Calculated properties

A Ga atom (bonded to 4 O; 3.53 Å from the defect) at an O vacancy (charge 0; the missing O was bonded to 2 Ga and 1 Zn; nearest metals Ga at 1.5 Å, Ga at 1.6 Å, Zn at 2.7 Å, Ga at 3.0 Å and Ga at 3.5 Å) in amorphous phase of In-Ga-Zn-O with 1:4:1 cation stoichiometry was studied in r2SCAN (remark: not checked against measurements; a learned potential made the glass; with the core hole its sign may differ), where its initial-state chemical shift of the Ga 1s binding energy from its mean in the defect-free film equals 0.04 eV and its initial-state Ga 1s core-level binding energy shift relative to the same atom in the defect-free structure equals -0.01 eV.
CH3F* on Si-terminated HfSi(210) (cell axes b < c < a) was studied in detailed balance with unit sticking on optB88-vdW//rev-vdW-DF2 (remark: the same calculation in rev-vdW-DF2 missed its lab check on binding energies), where its log10(k_des/s⁻¹) at 200 °C equals 8.6, its log10(k_des/s⁻¹) at 300 °C equals 9.7 and its log10(k_des/s⁻¹) at 400 °C equals 10.4.
Within rev-vdW-DF2, the band of the rock of CH3 bonded to Si (mixed with the antisymmetric Si-C stretch of CH3 bonded to Si; the 3rd highest in wavenumber of 3 such; 2 modes per cell) at the reacting site after the step SiMe3(NMe2) → SiMe3* + NMe2* on adsorbate-free InAs(110) (A_cell = 1.6 nm²) (remark: the product may have lower forms) is found to have an intensity-weighted band centre (harmonic) of 683 cm-1.
Within binary-encounter-Bethe (BEB) theory on Hartree-Fock orbitals with an ωB97M-V threshold, gaseous Fe(dmbd)(CO)3 (name: tricarbonyl(2,3-dimethylbutadiene)iron) (remark: not checked against measurements; its ionization threshold is unsure) is found to have a total EI cross section (8 eV) of 0.0342 Å², a total EI cross section (10 eV) of 0.449 Å², a total EI cross section (12 eV) of 1.09 Å², a total EI cross section (15 eV) of 2.45 Å², a total EI cross section (20 eV) of 6.36 Å² and a total EI cross section (30 eV) of 13.9 Å².
Within LDA, perovskite CaTiO3 with 1 Ca replaced by Na and 1 Ti by Nb in a supercell of 8 formula units (a single unstressed quasi-random cell) (remark: not checked against measurements; the perovskite cell's tilts and polarity may come from its cation order) is found to have an energy measured from the phase-separated perovskites 0.875 CaTiO3 + 0.125 NaNbO3 of 22.8 meV per formula unit.
Ru on Si's site in 4H-SiC (P63mc) (4H polytype, charge -1, spin 1/2, on the hexagonal site of Si, about Cs symmetry, nucleus: Si with 4 C at 1.86 to 1.90 Å, 3.09 Å from the atom with the most spin) was studied in HSE06 (remark: the isotropic part lacks core polarization), where its ²⁹Si isotropic hyperfine coupling constant equals -21.5 MHz and its anisotropic ²⁹Si hyperfine constant b (A∥ = a + 2b) equals -1.37 MHz.
C on Si's site next to interstitial Cr in diamond cubic Si (Fd-3m) (net spin 5 μB at charge +1 and 4 μB at charge 0, in a metastable form at charge +1) was studied in HSE06 (remark: the pair isn't bound at some charges; such energies were too low in their lab check), where its E_abs for electron photoemission to the conduction band from q = 0 (vertical) equals 1.14 eV.
Within HSE06, the (Si_Ga + Mg_Ga) complex in beta-gallia (charge +1, spin 1/2, on the Ga site with 4 O at a mean 1.84 Å and the Ga site with 6 O at a mean 2.00 Å, about C1 symmetry, nucleus: O with 3 Ga at 1.85 to 1.94 Å, 2.72 Å from the atom with the most spin) is found to have a net p-electron spin within the atom's projector augmented-wave sphere of 0.039 electrons.